First-principles data

Task: estimate the r²SCAN+rVV10 result for Tl$_2$Y$_2$PaSe$_6$ (#12).
Answer: magnitude of the Pa spin magnetic moment with spin-orbit coupling 0.88 Bohr magnetons and net μ$_{spin}$ (SOC) 0.93 μB per formula unit

Q: What does r²SCAN+U give for KU(BO3)2 (R-3)?
A: The magnitude of the U spin magnetic moment with spin-orbit coupling is 0.84 Bohr magnetons and the net μ$_{spin}$ (SOC) is 0.93 μB per formula unit.

Task: estimate the r²SCAN+U result for La$_3$NpO$_7$ (#2).
Answer: magnitude of the Np spin magnetic moment with spin-orbit coupling 1.63 Bohr magnetons and net μ$_{spin}$ (SOC) 1.86 μB per formula unit

Q: What does r²SCAN+rVV10 give for K$_4$Np$_3$VS$_8$ (#166)?
A: The magnitude of the Np spin magnetic moment with spin-orbit coupling is 3.29 Bohr magnetons, the magnitude of the V spin magnetic moment with spin-orbit coupling is 2.47 Bohr magnetons and the net μ$_{spin}$ (SOC) is 13.61 μB per formula unit.

Q: What does r²SCAN give for GdCdSn$_2$ (#123)?
A: The magnitude of the Gd spin magnetic moment with spin-orbit coupling is 7.18 Bohr magnetons.

Q: What does r²SCAN give for FeIrZn (#44)?
A: The magnitude of the Fe spin magnetic moment with spin-orbit coupling is 3.20 Bohr magnetons, the magnitude of the Ir spin magnetic moment with spin-orbit coupling is 0.58 Bohr magnetons and the net μ$_{spin}$ (SOC) is 3.69 μB per formula unit.

Q: What does r²SCAN+rVV10 give for LiInPaBr$_6$ (#163)?
A: The magnitude of the Pa spin magnetic moment with spin-orbit coupling is 0.90 Bohr magnetons and the net μ$_{spin}$ (SOC) is 0.93 μB per formula unit.

Task: estimate the r²SCAN result for Ru$_2$WGa (#225).
Answer: magnitude of the Ru spin magnetic moment with spin-orbit coupling 0.24 Bohr magnetons and net μ$_{spin}$ (SOC) 0.57 μB per formula unit